Computed values

At the MS0 level, ErZrCo2 (P4/mmm) shows a calculated band gap of 0.00 eV. According to RPA@PBEsol, FeCo2Rh (I4/mmm) (remark: doubtful: it includes the strain energy of another functional's geometry) has a formation energy of 0.02 eV/atom. According to r2SCAN+D3(BJ), CH6N4O4 (P21/c) (at 2 GPa) has a calculated band gap of 2.55 eV. According to HISS, Ta2W3Ru4 (P-3m1) has a density of states within about 0.2 eV of the Fermi level of 0.466 states/eV per atom. At the rev-vdW-DF2 level, ordered Sn0.625Ge0.375O (P4mm) ((001) biaxial strain, ε = -0.75%) shows a volume of 16.4 Å³/atom. At the r2SCAN meta-GGA level, CoNi6Sb (P4/mmm) (+1% biaxial strain in the (110) plane) shows a magnetic moment of 0.59 μB/atom. According to HSE12s, Co3Fe3Cu2 (Cmmm) (remark: doubtful: the cell isn't fully relaxed) has a calculated band gap of 0.00 eV. In the lab, WO3 (P21/c) shows a band gap of 2.8 eV (n-type). At the DFT (PBEsol) level, tungstic oxide (P-421m) (under +1.5% shear between [110] and [001]) shows a calculated band gap of 1.08 eV. At the HSE06 hybrid DFT level, Cd6Ni (R-3) shows a volume of 19.4 Å³/atom. At the r2SCAN+D3(BJ) level, Hf2TaSe6 (R-3) (+1.6% biaxial strain in the (0001) plane) shows a lattice constant a of 6.419 Å, a lattice constant c of 18.51 Å, a density of 7.632 g/cm³, a mean distance to the nearest neighbour of 2.627 Å, a shortest distance from Se to its first shell of neighbours of 2.616 Å and a longest distance from Se to its first shell of neighbours of 2.668 Å. As measured, CdSe (F-43m) has a Young's modulus of 53 GPa (film, on GaSb (211)B substrate, nanoindentation). As measured, CdSe (P63mc) has a shear modulus of 15.3 GPa. According to DFT (PBEsol), zinc-blende cadmium(II) selenide has a shear modulus (Hill average) of 15.31 GPa, a Young's modulus (Hill average) of 41.86 GPa, an elastic constant C11 of 63.98 GPa, an elastic constant C12 of 46.72 GPa and an elastic constant C44 of 22.46 GPa. At the HSE03 level, MgIn2Se4 (I-4) (remark: doubtful: it includes the strain energy of another functional's geometry) shows an energy relative to the R-3m structure of 0.09 meV/atom. According to DFT (PBEsol), VZn7 (Fm-3m) has a density of states within about 0.4 eV of the Fermi level of 0.429 states/eV per atom. At the rVV10 level, Cu2Te (Cmcm) (-2% biaxial strain in the (010) plane) shows a density of states within about 0.2 eV of the Fermi level of 0.488 states/eV per atom, an energy relative to the unstrained cell of 1.169 meV/atom and a mean in-plane stress, positive in tension of -0.321 GPa. At the PET-MAD-S 1.6 (machine-learned potential) level, InScS2 (P2) shows a volume of 23.1 Å³/atom. At the DFT (PBEsol) level, LaAuO3 (Ama2) (on the lattice of LaCuO3) shows an elastic Debye temperature of 347.2 K. At the r2SCAN meta-GGA level, VFeCoNi (Pmmm) (remark: doubtful) shows a formation energy of -0.14 eV/atom. According to DFT (PBEsol), Fe5Pt6Pd (Cmmm) (spins alternating (100) planes) has a density of 15.78 g/cm³ and a mean distance to the nearest neighbour of 2.621 Å. At the r2SCAN meta-GGA level, Al2BN2As (P3m1) shows a formation energy of -0.76 eV/atom. According to SevenNet-0 (machine-learned potential), YGaN2 (R-3m) (remark: without LO-TO splitting) has a highest zone-center phonon of 552 cm-1. According to r2SCAN meta-GGA, Y3Ru2In (P4/mmm) (+2% uniaxial strain along [100], other dimensions held) has a mean distance to the nearest neighbour of 3.006 Å, a shortest distance from Y to its first shell of neighbours of 2.929 Å and a longest distance from Y to its first shell of neighbours of 3.535 Å. According to GLLB-SC, Cd2Zn4S5Te (P3) has an electron effective mass of 0.17 m_e. At the SevenNet-l3i5 (machine-learned potential) level, MnGa4 (Im-3m) (under +1.5% shear between [110] and [001]) (remark: not the ground state) shows an energy relative to the unstrained cell of 0.547 meV/atom and a shear stress of 0.668 GPa. According to WC, BaZrP2 (R-3m) has a density of states within about 0.2 eV of the Fermi level of 0.193 states/eV per atom and a mean Fermi velocity of 5.173 10⁵ m/s. According to GLLB-SC, Cu3AgTiTe4 (I222) (-0.8% biaxial strain in the (001) plane) has a calculated band gap of 1.44 eV. According to PET-OMat-S (machine-learned potential), MgZn5Se2Te4 (P3m1) has an elastic constant C44 of 16.49 GPa, a Poisson's ratio (Hill average) of 0.304, a longitudinal speed of sound in a polycrystal of 3.738 km/s, a transverse speed of sound in a polycrystal of 1.985 km/s and an elastic Debye temperature of 216.6 K. At the rev-vdW-DF2 level, Mo2SbTe3 (P-3m1) shows a calculated band gap of 0.00 eV. According to DFT (PBEsol), FeIn3 (P42/mnm) has a lowest optical phonon at the zone centre (negative if imaginary) of 45.56 cm⁻¹. At the r2SCAN meta-GGA level, La3CuTiS7 (P63) (remark: doubtful) shows an electron effective mass of 4.38 m_e. According to PET-OMat-S (machine-learned potential), Ni3Au3Sn2 (Pm) ((001) biaxial strain, ε = +1.6%) has a volume of 16.4 Å³/atom. At the vdW-DF2 level, FePtZnCu (I-4m2) shows a density of states within about 0.2 eV of the Fermi level of 0.529 states/eV per atom, a mean Fermi velocity of 3.961 10⁵ m/s, a spin polarisation near the Fermi level of -35.77 % and a largest spin moment on one atom of 2.759 μB. According to r2SCAN meta-GGA, Sr2AuIn (Amm2) has a bulk modulus of 33 GPa.